DFT results

DFT (r2SCAN) gives Li<sub>3</sub>IrO<sub>4</sub> (C2/m, No. 12) an average partial charge on lithium by Bader partitioning of 0.90 e, an average partial charge on iridium by Bader partitioning of 1.96 e and an average partial charge on oxygen by Bader partitioning of -1.17 e. r2SCAN+rVV10 gives WMoTeSeS<sub>2</sub> (P3m1, No. 156) an average partial charge on tungsten by Bader partitioning of 1.06 e, an average partial charge on molybdenum by Bader partitioning of 1.20 e, an average partial charge on tellurium by Bader partitioning of -0.29 e, an average partial charge on selenium by Bader partitioning of -0.52 e and an average partial charge on sulfur by Bader partitioning of -0.73 e. DFT (r2SCAN) gives Mg<sub>4</sub>Au<sub>5</sub>Ga (P4/mmm, No. 123) an average partial charge on magnesium by Bader partitioning of 1.62 e, an average partial charge on gold by Bader partitioning of -1.40 e and an average partial charge on gallium by Bader partitioning of 0.50 e. DFT (r2SCAN) predicts that ScMn<sub>11</sub>B (P1, No. 1) has an average partial charge on scandium by Bader partitioning of 1.56 e, an average partial charge on manganese by Bader partitioning of -0.04 e and an average partial charge on boron by Bader partitioning of -1.16 e. DFT (r2SCAN) gives Hf<sub>4</sub>N<sub>5</sub> (I4/m, No. 87) an average partial charge on hafnium by Bader partitioning of 2.29 e and an average partial charge on nitrogen by Bader partitioning of -1.83 e. DFT (r2SCAN) gives Ca<sub>2</sub>Co<sub>12</sub>As<sub>7</sub> (P-6, No. 174) an average partial charge on calcium by Bader partitioning of 1.35 e, an average partial charge on cobalt by Bader partitioning of 0.10 e and an average partial charge on arsenic by Bader partitioning of -0.56 e. DFT (r2SCAN) predicts that yttria (P2<sub>1</sub>/m, No. 11) has an average partial charge on yttrium by Bader partitioning of 2.20 e and an average partial charge on oxygen by Bader partitioning of -1.47 e. DFT (r2SCAN) gives FeNi<sub>12</sub>As<sub>3</sub> (P4/mmm, No. 123) an average partial charge on iron by Bader partitioning of 0.55 e, an average partial charge on nickel by Bader partitioning of 0.01 e and an average partial charge on arsenic by Bader partitioning of -0.21 e. DFT (r2SCAN) gives Ca2AgFeO3Se (P4/nmm) an average partial charge on silver by Bader partitioning of 0.26 e, an average partial charge on calcium by Bader partitioning of 1.58 e, an average partial charge on iron by Bader partitioning of 1.72 e, an average partial charge on oxygen by Bader partitioning of -1.37 e and an average partial charge on selenium by Bader partitioning of -1.02 e. r2SCAN+rVV10 predicts that BiNb<sub>3</sub>Te<sub>3</sub> (P6<sub>3</sub>/m, No. 176) has an average partial charge on bismuth by Bader partitioning of -0.76 e, an average partial charge on niobium by Bader partitioning of 0.94 e and an average partial charge on tellurium by Bader partitioning of -0.69 e. DFT (r2SCAN) gives Y<sub>2</sub>Cu<sub>3</sub>AlGe<sub>4</sub> (P-4m2, No. 115) an average partial charge on yttrium by Bader partitioning of 1.72 e, an average partial charge on copper by Bader partitioning of -0.34 e, an average partial charge on aluminum by Bader partitioning of 1.72 e and an average partial charge on germanium by Bader partitioning of -1.03 e. DFT (r2SCAN) gives C14 VBe<sub>2</sub> an average partial charge on vanadium by Bader partitioning of 0.52 e. DFT (r2SCAN) gives Ca<sub>3</sub>Ag<sub>4</sub>Al<sub>2</sub> (C2/m, No. 12) an average partial charge on calcium by Bader partitioning of 1.39 e, an average partial charge on silver by Bader partitioning of -1.33 e and an average partial charge on aluminum by Bader partitioning of 0.57 e. r2SCAN+rVV10 predicts that Ba4SbPO (I4mm) has an average partial charge on barium by Bader partitioning of 1.33 e, an average partial charge on antimony by Bader partitioning of -1.92 e, an average partial charge on phosphorus by Bader partitioning of -1.94 e and an average partial charge on oxygen by Bader partitioning of -1.46 e. r2SCAN+rVV10 predicts that CsFeScSe3 (Cmcm) has an average partial charge on cesium by Bader partitioning of 0.80 e, an average partial charge on iron by Bader partitioning of 0.86 e, an average partial charge on scandium by Bader partitioning of 1.78 e and an average partial charge on selenium by Bader partitioning of -1.15 e. r2SCAN+rVV10 gives C<sub>12</sub>H<sub>15</sub>N<sub>5</sub>O<sub>5</sub> (P-1, No. 2) an average partial charge on carbon by Bader partitioning of 0.52 e, an average partial charge on hydrogen by Bader partitioning of 0.16 e, an average partial charge on oxygen by Bader partitioning of -0.95 e and an average partial charge on nitrogen by Bader partitioning of -0.79 e.